First-principles data

[r²SCAN+rVV10] Pb2In3SbS8 [R3m]: mean Bader effective charge QB of Pb = 1.05 e, mean Bader effective charge QB of In = 1.45 e, mean Bader effective charge QB of Sb = 1.19 e, mean Bader effective charge QB of S = -0.96 e